First-principles data

Compound, Space group, Theory, Average interlayer distance d [angstrom]
monoclinic Sb₆SeTe₈, No. 12, HSE06+D3, 10.21